First-principles data

## ScPdGa (P6$_3$/mmc)
r2SCAN results
lowest optical phonon frequency at Γ (imaginary shown as negative): 68.38 cm-1